PBEsol run on Sc2GeTe in R3m (remark: without LO-TO splitting) finished: highest phonon wavenumber at q = 0 (without LO–TO splitting) = 257 cm⁻¹